{"formula": "amorphous Hf2Si2O5N2", "case": "reaction Hf-O + HCl → Hf-Cl + H-O of one molecule with one Hf-O bond, at one 2.02 Å bond picked for a low transition state, with the attacked Hf bonded to 3 O and 2 N, and the leaving O to 1 Si and 1 Hf at an angle of 104° to the bond, before the molecule comes", "xc": "r2SCAN+rVV10", "remark": "a learned potential made the glass", "atoms-in-molecules (AIM) charge on the Hf undergoing attack [e]": 2.54, "Bader charge q(O) of the leaving atom [e]": -1.48}